Calculated properties

PBEsol predicts that In2GeBi2 (C2/m) has a mean bond length between the Ge site and its 9 nearest neighbours of 3.230 Å.